Computed values

the GeTe(110) (Fm-3m)/Cu2GeS3(010) (Cc) heterojunction was studied in r²SCAN+rVV10 with HSE06 band edges, where its VBM of GeTe relative to Cu2GeS3 equals 0.887 eV and its CBM of GeTe relative to Cu2GeS3 equals -0.0614 eV.
Within r²SCAN+rVV10, In4Se3(010) (Pnnm) with an Au(100) (Fm-3m) overlayer (remark: this method failed a lab check: work of separation) is found to have a W_sep of 0.707 J m⁻².
Within r2SCAN, NaOCN (Cm) (no spin) is found to have an enthalpy of formation of -1.04 eV/atom.
C(111) (Fd-3m) with a Co2MnSn(111) (Fm-3m) overlayer, fit 2 was studied in r²SCAN+rVV10, where its shortest interatomic distance across the interface equals 2.00 Å.
Within r²SCAN+rVV10, La2O3(0001) (P-3m1) with a WSe2(0001) (P6_3/mmc) overlayer is found to have a W_sep of 0.352 J m⁻², a shortest interatomic distance across the interface of 3.24 Å and an interfacial dipole shift of -0.0161 eV.
Within r²SCAN with HSE06 band edges, YSi on Si(110), with segregated Pd (remark: this method failed a lab check: a barrier's change on adding atoms) is found to have an n-SBH of 0.577 eV and a p-SBH of 0.542 eV.
Ba3V2O8(0001) (R-3m) with an OsP2(001) (Pnnm) overlayer, fit 2 was studied in r²SCAN+rVV10, where its W_sep equals 1.02 J m⁻², its shortest interatomic distance across the interface equals 2.04 Å and its interfacial dipole shift equals 3.32 eV.
the Al0.25Ga0.75As0.625P0.375/AlGaP (37.5% Al) heterojunction on a (001) Al0.375Ga0.625P substrate was studied in HSE06 with spin–orbit coupling, where its CBM of Al0.375Ga0.625P relative to Al0.25Ga0.75As0.625P0.375 equals -0.0958 eV, its VBM of Al0.25Ga0.75As0.625P0.375 relative to Al0.375Ga0.625P equals 0.556 eV, its calculated bandgap of Al0.25Ga0.75As0.625P0.375 equals 1.78 eV and its calculated bandgap of Al0.375Ga0.625P equals 2.24 eV.